When the (110) surface of magnesium ruthenium oxide Mg2RuO4 [P4_122] (top layer a half-occupied layer of Mg, then Mg2Ru2O6) is calculated with r²SCAN, the outward relaxation of surface Mg atoms relative to the slab center is -0.96 Å. When the (20-1) surface of monoclinic GaAlO3 [C2/m] (top layer a half-occupied layer of Al, then 2 O) is calculated with r²SCAN, the outward relaxation of surface Al atoms relative to the slab center is -1.21 Å. We ran r²SCAN on the (131) surface of intermetallic CeNiGa2 [Cmmm] (top layer Ni, then Ga) and found that its outward relaxation of surface Ni atoms relative to the slab center is -0.57 Å. We ran r²SCAN on the (111) surface of calcium gallium oxide CaGa4O7 [C2/c] (top layer Ca, then Ga) and found that its outward relaxation of surface Ca atoms relative to the slab center is -0.01 Å. We ran r²SCAN on the (101) surface of gallium aluminum oxide GaAl3O6 [P-1] (top layer GaAl, then 2 O) and found that its outward relaxation of surface Ga atoms relative to the slab center is -0.56 Å and its outward relaxation of surface Al atoms relative to the slab center is -0.66 Å. We ran r²SCAN on the (10-10) surface of Sr3Ga3Ge2NbO14 [P321] (top layer O, then Sr) and found that its outward relaxation of surface O atoms relative to the slab center is -0.12 Å. When the (011) surface of Ga3AlO6 [P-1] (ending in Ga over O) is calculated with r²SCAN, the outward relaxation of surface Ga atoms relative to the slab center is -0.63 Å. When the (114) surface of vanadium gallium carbide V8GaC4 [C2/m] (top layer V8GaC4, then V8GaC4) is calculated with r²SCAN, the outward relaxation of surface C atoms relative to the slab center is 0.07 Å and the outward relaxation of surface Ga atoms relative to the slab center is -0.16 Å. When the (10-2) surface of C11H11NO5Zn [P-1] (ending in H (out of COH2) over CH2 (out of C5H3), half a plane of H, O (out of O2H), half a plane of H, OH (out of O2H), half a plane of H, N, C4H (out of C5H3), C, ZnCH, O, 3 C, COH (out of COH2) and H) is calculated with r²SCAN+rVV10, the outward relaxation of surface H atoms relative to the slab center is 0.04 Å. We ran r²SCAN on the (11-20) surface of intermetallic YPt2Sn [P6_3/mmc] (top layer YPt2Sn, then YPt2Sn) and found that its outward relaxation of surface Sn atoms relative to the slab center is 0.10 Å, its outward relaxation of surface Y atoms relative to the slab center is -0.10 Å and its outward relaxation of surface Pt atoms relative to the slab center is -0.16 Å. When the (021) surface of yttrium platinum sulfide Y2PtS [Cmcm] (top layer YS, then Pt) is calculated with r²SCAN, the outward relaxation of surface S atoms relative to the slab center is -0.08 Å and the outward relaxation of surface Y atoms relative to the slab center is -0.05 Å. When the (01-12) surface of CaNi3 [R-3m] (ending in 3 Ni over Ca) is calculated with r²SCAN, the outward relaxation of surface Ni atoms relative to the slab center is -0.16 Å. When the (10-1) surface of BiSbTe3 [P21/m] (ending in Te over Te and Sb) is calculated with r²SCAN+rVV10, the outward relaxation of surface Te atoms relative to the slab center is 0.01 Å. We ran r²SCAN on the (10-11) surface of intermetallic PdPt3Cu2 [P-3m1] (top layer a half-occupied layer of Pt, then PdCu2) and found that its outward relaxation of surface Pt atoms relative to the slab center is -0.23 Å. We ran r²SCAN on the (100) surface of europium iridium silicide EuIrSi3 [I4mm] (top layer EuIrSi3, then EuIrSi3) and found that its outward relaxation of surface Eu atoms relative to the slab center is -0.04 Å, its outward relaxation of surface Ir atoms relative to the slab center is -0.08 Å and its outward relaxation of surface Si atoms relative to the slab center is -0.03 Å. We ran r²SCAN on the (10-10) surface of intermetallic WRu3 [P6_3/mmc] (top layer 2 Ru, then WRu) and found that its outward relaxation of surface Ru atoms relative to the slab center is -0.10 Å.